DFT results

compound	case	theory	shortest Zn_ads–Zn_surf distance [Å]	Zn–C bond length in the adsorbate [Å]	C-C bond length of the adsorbed species [Å]
Zn(C2H5)2 on Zn-precovered Ru(0001) (15.7 Zn/nm²)	surface cell area 1.02 nm²	rev-vdW-DF2	2.67	2.01	1.53